DFT results

formula  symmetry  system  theory  remark  result
cubic Cu2O(111) surface  Pn-3m  9.8 Å film  DFT (PBE)  -  γ_surf 0.86 J/m^2
rhombohedral AsAuGaP(11-20) surface  R3m  3.9 Å film  DFT (PBEsol)  -  average DOS within approximately ±0.2 eV of the Fermi level 0.418 states/eV per atom
zinc-blende MgSe  F-43m  (110) surface, 10.5 Å film  MACE-MPA-0+D3(BJ) (machine-learned potential)  -  γ_surf 0.65 J/m^2
K2TaNbO6  Pm  Ti substituting for Ta, 1 in 4  DFT (PBEsol)  doubtful  total spin moment m_s of the cell 0.359 μB; maximum site-projected spin moment 0.036 μB
ZnSiO3  P-1  neutral Zn vacancy, 30-atom cell  DFT (PBEsol)  -  average outward relaxation of the first-neighbor shell around the defect 0.121 angstrom; greatest distance moved by any host atom 0.259 angstrom
orthorhombic Co2FeMn(010) surface  Immm  6.1 Å film  DFT (PBE)  -  γ_surf 2.18 J/m^2
trigonal ordered ZrS0.5Se0.75Te0.75  P3m1  neutral Va_Zr (site 1 of 4), 48-atom cell  r2SCAN meta-GGA  -  calculated energy of the lowest unoccupied state relative to the highest occupied state 0.094 eV
tetragonal CoNiSi4(100) surface  P4/nmm  5.6 Å film  DFT (PBEsol)  -  vacuum work function 4.93 eV